{"formula": "Al₃Pt₂", "sg": "P-3m1, trigonal", "case": "+0.5% uniaxial strain along [0001]", "xc": "DFT-PBEsol", "c-axis resistivity scaling figure of merit (ρ0λ) [10⁻¹⁶ Ω m²]": 27.37, "energy difference ΔE with respect to the unstrained lattice [meV per atom]": 0.312, "applied uniaxial stress (σ > 0 for tension) [GPa]": 1.270}
{"formula": "ThCr2Si2-type Pd₂BaAs₂", "xc": "DFT-PBEsol", "c-axis resistivity scaling figure of merit (ρ0λ) [10⁻¹⁶ Ω m²]": 11.04}
{"formula": "hexagonal titanium diboride", "case": "at 3 GPa", "xc": "DFT (r2SCAN)", "c-axis resistivity scaling figure of merit (ρ0λ) [10⁻¹⁶ Ω m²]": 27.57}
{"formula": "LaIrSi3", "sg": "I4mm", "case": "+2% biaxial strain in the (001) plane", "xc": "DFT-PBEsol", "c-axis resistivity scaling figure of merit (ρ0λ) [10⁻¹⁶ Ω m²]": 17.08, "energy difference ΔE with respect to the unstrained lattice [meV per atom]": 9.894, "average in-plane stress (σxx + σyy)/2 (tensile > 0) [GPa]": 4.299}
{"formula": "hexagonal rhenium diboride", "sg": "P6₃/mmc, hexagonal", "case": "at 12 GPa", "xc": "DFT-PBEsol", "c-axis resistivity scaling figure of merit (ρ0λ) [10⁻¹⁶ Ω m²]": 5.969}
{"formula": "MgCNi3", "sg": "Pm-3m", "case": "+2% biaxial strain in the (001) plane, other dimensions held", "xc": "DFT-PBEsol", "c-axis resistivity scaling figure of merit (ρ0λ) [10⁻¹⁶ Ω m²]": 11.93, "energy difference ΔE with respect to the unstrained lattice [meV per atom]": 11.69, "average in-plane stress (σxx + σyy)/2 (tensile > 0) [GPa]": 8.281}
{"formula": "SnAuLu", "sg": "P6₃mc, hexagonal", "xc": "DFT-PBEsol", "c-axis resistivity scaling figure of merit (ρ0λ) [10⁻¹⁶ Ω m²]": 123.9}
{"formula": "L11 PtCu", "sg": "R-3m", "case": "+1% biaxial strain in the (0001) plane", "xc": "DFT (r2SCAN)", "c-axis resistivity scaling figure of merit (ρ0λ) [10⁻¹⁶ Ω m²]": 16.64, "energy difference ΔE with respect to the unstrained lattice [meV per atom]": 2.954, "average in-plane stress (σxx + σyy)/2 (tensile > 0) [GPa]": 3.634}